Simulation summary

H segregated at the Σ3 (112)[11̄0] symmetric tilt grain boundary in fcc Cu, solute concentration at the boundary of 1 atom/0.63 nm²; RPBE (remark: only its sign in r2SCAN was checked against measurements); Rice-Wang change in the work of separation per solute atom (negative if embrittling) (solute at its most stable site on either fracture surface): -0.63 eV
Ru at the coincidence interface of Cu(111) with Ru(0001), one solute atom per 0.72 nm², with Ru strained -2.7% and -2.7% to fit a 13:12 surface-cell match at 16.1° rotation; RPBE (remark: the same calculation in r2SCAN missed its lab check; an idealized interface, with no sites tried inside the Ru; the conductor would break within itself first); Rice-Wang change in the work of separation per solute atom (negative if embrittling) (solute on the Cu fracture surface): 0.52 eV
Ge at the coincidence boundary between Mo (001) and TiN (001), solute coverage 1 atom per 0.79 nm², 8:9 coincidence cell, 45° rotation, TiN strained -0.7% and -0.7%; RPBE (remark: the same calculation in r2SCAN missed its lab check; an idealized interface, with no sites tried inside the TiN); Rice-Wang change in the work of separation per solute atom (negative if embrittling) (solute on the TiN fracture surface): 2.19 eV
interstitial H at the Σ3 (112)[1-10] symmetric tilt grain boundary in fluorite CoSi2, solute concentration at the boundary of 1 atom/1.04 nm²; PBEsol (remark: not checked against measurements; the fracture surfaces are metastable); Rice-Wang change in the work of separation per solute atom (negative if embrittling) (solute at its most stable site on either fracture surface): -0.83 eV
N in hcp Ru at the symmetric tilt grain boundary with boundary plane (112̄2) and rotation axis [11̄00], solute concentration at the boundary of 1 atom/0.95 nm²; PBEsol (remark: only its sign in r2SCAN was checked against measurements); Rice-Wang change in the work of separation per solute atom (negative if embrittling) (solute left where the cleavage finds it): -2.12 eV
B20-structured CoSi(001) / TiN(111) (Ti-terminated) coincidence interface containing interstitial B, solute coverage 1 atom per 1.15 nm², 6:15 coincidence cell, 0° rotation, TiN strained 1.5% and -2.4%; PBEsol (remark: the same calculation in r2SCAN missed its lab check; an idealized interface, with no sites tried inside the TiN; the interface was relaxed in a higher electronic state; the conductor would break within itself first); Rice-Wang change in the work of separation per solute atom (negative if embrittling) (solute on the TiN fracture surface): 0.83 eV
Ti_Si at the (211) twin boundary in C11b WSi₂, solute concentration at the boundary of 1 atom/0.85 nm²; RPBE (remark: not checked against measurements); Rice-Wang change in the work of separation per solute atom (negative if embrittling) (solute left where the cleavage finds it): 1.28 eV
O interstitial at the Σ5 (210)[001] symmetric tilt grain boundary in CsCl-type NiAl, solute concentration at the boundary of 1 atom/0.73 nm²; RPBE (remark: not checked against measurements); Rice-Wang change in the work of separation per solute atom (negative if embrittling) (solute at its most stable site on either fracture surface): -1.36 eV
interstitial B at the metastable form of the coincidence interface of Al-terminated θ-CuAl2(001) with Ta-terminated WC-type TaN(0001), one solute atom per 1.08 nm², matched at 3:15 surface cells, rotated by 15°, TaN strained by 0.1% and -3.7%; RPBE (remark: the same calculation in r2SCAN missed its lab check; an idealized interface, with no sites tried inside the TaN; the clean interface may be only metastable; the fracture surfaces are metastable; the conductor would break within itself first); Rice-Wang change in the work of separation per solute atom (negative if embrittling) (solute on the TaN fracture surface): 0.19 eV
F interstitial segregant at the (101)[010] symmetrical tilt grain boundary in CuAl₂ (θ phase), solute concentration at the boundary of 1 atom/0.92 nm²; RPBE (remark: not checked against measurements; a lower structure of the clean boundary exists); Rice-Wang change in the work of separation per solute atom (negative if embrittling) (solute at its most stable site on either fracture surface): -0.92 eV
interstitial O at the coincidence interface of Pnma NiSi(010) with Ta-terminated WC-type TaN(0001), one solute atom per 1.42 nm², matched at 5:19 surface cells, rotated by 7.4°, TaN strained by 3.5% and -3%; PBEsol (remark: the same calculation in r2SCAN missed its lab check; an idealized interface, with no sites tried inside the TaN; the conductor would break within itself first); Rice-Wang change in the work of separation per solute atom (negative if embrittling) (solute on the NiSi fracture surface): -0.78 eV
t-MoSi₂(110)/Si-terminated 3C-SiC(111) coincidence interface containing interstitial H, solute coverage 1 atom per 0.71 nm², 4:9 coincidence cell, 0.1° rotation, SiC strained -2% and -2.3%; r2SCAN (remark: this method missed its lab check; an idealized interface, with no sites tried inside the SiC); Rice-Wang change in the work of separation per solute atom (negative if embrittling) (solute on the MoSi2 fracture surface): -0.21 eV; change in the work of separation per area (solute on the MoSi2 fracture surface): -0.05 J/m²
Pb at the Σ7 (321)[-111] symmetric tilt grain boundary in fcc Au, one solute atom per 0.95 nm²; PBEsol (remark: only its sign in r2SCAN was checked against measurements); Rice-Wang change in the work of separation per solute atom (negative if embrittling) (solute at its most stable site on either fracture surface): -1.04 eV
Ti at the Σ3 (111)[1-10] symmetric tilt grain boundary in fcc Rh, one solute atom per 0.75 nm²; PBEsol (remark: only its sign in r2SCAN was checked against measurements); Rice-Wang change in the work of separation per solute atom (negative if embrittling) (solute at its most stable site on either fracture surface): -0.31 eV
Si_Rh at the Σ5 (310)[001] STGB of CsCl-type RhAl, solute concentration at the boundary of 1 atom/0.84 nm²; r2SCAN (remark: not checked against measurements); Rice-Wang change in the work of separation per solute atom (negative if embrittling) (solute at its most stable site on either fracture surface): -1.01 eV; change in the work of separation per area (solute at its most stable site on either fracture surface): -0.19 J/m²; free-surface segregation energy from a substitutional site in bulk RhAl (negative if bound) (solute at its most stable site on either fracture surface): -3.61 eV
Al impurity at the Σ9 (114)[11̄0] symmetric tilt grain boundary in body-centered cubic Mo, solute concentration at the boundary of 1 atom/0.84 nm²; PBEsol (remark: only its sign in r2SCAN was checked against measurements); Rice-Wang change in the work of separation per solute atom (negative if embrittling) (solute left where the cleavage finds it): -0.78 eV